Calculated properties

Compound & System & Functional & Remark & Electron collisional ionisation rate coefficient in a Maxwellian plasma with kT_e = 2 eV [m³/s] & Electron collisional ionisation rate coefficient in a Maxwellian plasma with kT_e = 3 eV [m³/s] & Electron collisional ionisation rate coefficient in a Maxwellian plasma with kT_e = 5 eV [m³/s] & Electron collisional ionisation rate coefficient in a Maxwellian plasma with kT_e = 10 eV [m³/s] \\
\hline
gaseous InH3(NH3) & name: amminetrihydridoindium & binary-encounter-Bethe (BEB) theory on Hartree-Fock orbitals with an ωB97M-V threshold & not checked against measurements & 4e-16 & 2.8e-15 & 1.5e-14 & 6.8e-14 \\
gaseous SiOCl & name: chlorooxosilicon & binary-encounter-Bethe (BEB) theory on Hartree-Fock orbitals with an ωB97M-V threshold & not checked against measurements & 1e-16 & 1e-15 & 7.8e-15 & 4.5e-14 \\